crystal  space group  functional  total magnetic moment per atom [μB per atom]
SrCu₅  P6/mmm  PBE  0.00